First-principles data

formula; symmetry; system; method; remark; result
rhombohedral scandium indium selenide (ScInSe2); R3m; (11-20)-oriented surface, slab thickness = 5.7 Å; r²SCAN+SOC; -; calculated Eg (direct) 1.269 eV
monoclinic indium gallium aluminum arsenide (In3GaAl2As6); Pm; Ge_Al (site 2 of 2), 1 in every 4 substituted; PET-MAD-S 1.6 (machine-learned potential); -; substitution energy 1.38 eV
Ta2CrFe3; R-3m; neutral Ta-on-Cr antisite, 24-atom cell; PBEsol+DMFT; -; "largest local d moment surviving at long times in the paramagnet 0.739 Bohr magnetons; highest instantaneous on-site magnetic moment of the d electrons 2.051 Bohr magnetons"
tetragonal Ti3Rh2Pd intermetallic; P4/mmm; (101)-oriented surface, slab thickness = 11.2 Å; r²SCAN+rVV10; -; specific surface energy 2.39 J m-2
cubic MnCoPtZn intermetallic; F-43m; V_Co^{0}, 32-atom supercell; r²SCAN+rVV10; -; "DOS within ~0.4 eV of EF 0.574 states/eV per atom; DOS spin polarization near EF -32.87 %; cell spin magnetic moment 40.03 Bohr magnetons; maximum local spin moment 3.838 Bohr magnetons"
monoclinic hafnium titanium tin sulfide (HfTiSnS6); Cm; -; r²SCAN+rVV10+SOC; -; "calculated maximum gap around the Fermi energy 0.743 eV; calculated E_gap (HOMO-LUMO) 0.743 eV"
Au3Zn; P-6m2; (11-20) surface, 5.8 Å film; HSE; -; calculated band-gap energy 0.00 eV
tetragonal RuIr2Cu2Al4 intermetallic; I-4m2; -; optB88-vdW; -; DOS within ~0.2 eV of EF 0.722 states/eV per atom
tetragonal HfAg intermetallic; P4/nmm; (001)-oriented surface, slab thickness = 19.6 Å; GAM; -; workfunction 3.80 eV
AuInO2; R-3m; -; GGA-PBEsol; -; DOS within ~0.4 eV of EF 0.191 states/eV per atom
monoclinic LaScAl4 intermetallic; C2/m; V_Sc^{0}, 36-atom supercell; HSE; -; DOS within ~0.4 eV of EF 0.437 states/eV per atom
Sc2MnPd9; P4/mmm; -; MGGAC; -; "DOS within ~0.4 eV of EF 0.688 states/eV per atom; DOS spin polarization near EF -4.67 %; maximum local spin moment 4.238 Bohr magnetons"
tetragonal palladium sulfide (PdS); P42/mmc; (101)-oriented surface, slab thickness = 9.1 Å; DFT-LDA; -; ionization potential (IP) 5.78 eV
monoclinic CaFeO2Cl(100); C2/m; slab thickness = 4.7 Å; HSE03; "not the ground state; doubtful: the run may have ended in a false, metastable or unconverged electronic or spin state"; net magnetic moment μ 0.76 μB/atom
rhombohedral tungsten titanium vanadium carbide (WTi2VC4); R3m; -; r²SCAN+SOC; -; DOS within ~0.2 eV of EF 0.410 states/eV per atom
rhombohedral CaGaBSnO6; R3; -; HSE; -; calculated band-gap energy 4.67 eV